Compound & System & Functional & Remark & Gibbs free energy barrier at 25 °C (largest rise from the reactants or any preceding minimum) [kJ mol⁻¹] & log10(k$_{Eyring}$/s⁻¹) per bond at 25 °C with 1 mol/L etchant \\
\hline
HF$_{2}$⁻ attack on a Si(OH)F$_{2}$-OSiH$_{3}$ cluster representing SiO$_{2}$ with Si–O bond rupture in aqueous medium & 3 extra explicit H2O, [etchant] = 1 M, associative pathway & ωB97M-V/C-PCM//B3LYP-D4 & this method missed its lab check & 34.3 & 6.8 \\